First-principles data

CrP (#109), (100) surface plane, d_slab = 10.5 Å
functional: PBEsol
remark: doubtful
surface energy γ: 2.63 J m-2

GaAlAg2Se4 (#7)
functional: HSE06
me*: 0.15 m_0

Hf4Ir3Cu (Pmm2)
functional: optB88-vdW
DOS near EF (about ±0.4 eV): 0.627 states/eV per atom

CdO (#223)
functional: HSE06
formation energy: -0.98 eV per atom
measured: CdO (fcc, Fm-3m): formation enthalpy = -258.2 kJ/mol (298 K)

Mn3Ba2As2O2 (#139), (100) surface plane, d_slab = 3.9 Å
functional: PBEsol
remark: not the ground state
surface energy γ: 1.04 J m-2

SnPtBaGe2 (#107)
functional: r2SCAN
lattice constant a: 4.733 angstrom
c: 10.49 angstrom

LaMg2Si2 (#123), neutral Si antisite on the Mg site, 40-atom supercell
functional: HSE06
DOS near EF (about ±0.4 eV): 0.298 states/eV per atom

AlCoMn2 (#216), Ge replacing Mn (next to 4 Co and 4 Mn), on 1 of 16 sublattice sites
functional: PBEsol+DMFT
largest long-lived d-shell local moment in the paramagnetic state: 3.243 μ_B
largest unscreened (instantaneous) d-shell local moment: 3.478 μ_B

Ag2Pt3 (#139), (110) surface plane, d_slab = 7.8 Å
functional: PBEsol
DOS near EF (about ±0.2 eV): 0.899 states/eV per atom

Pd5Al6 (C2/m)
functional: vdW-DF3-opt1
remark: doubtful: it includes the strain energy of another functional's geometry
formation energy: -0.81 eV per atom

NiSr2H5 (#107), (100) surface plane, d_slab = 7.8 Å
functional: PBEsol
surface energy γ: 0.75 J m-2

Zn2Ag3Sc (#194), Zr replacing Sc, on 1 of 6 sublattice sites
functional: PBEsol
ΔE_sub: 0.58 eV

GaCu2AuSc4 (#166)
functional: PBEsol
DOS near EF (about ±0.4 eV): 0.766 states/eV per atom

Zn2MgSSe2 (#156), (11-20) surface plane, d_slab = 4.0 Å
functional: LDA
remark: doubtful: it includes the strain energy of another functional's geometry
surface energy γ: 0.43 J m-2

La6SiP2S3 (#12), neutral missing La atom (next to 2 P, 3 S and 1 Si), 36-atom supercell, referenced to the pure elements
functional: PBEsol
remark: doubtful: it relaxed to a cell whose proportions differ from the given one's by over 8%
ΔEf: 4.57 eV

GaAuTi4C2 (#187)
functional: PBEsol
remark: doubtful: the average over energy may be far from the value at the Fermi level itself, and can even change the other way
DOS near EF (about ±0.4 eV): 0.570 states/eV per atom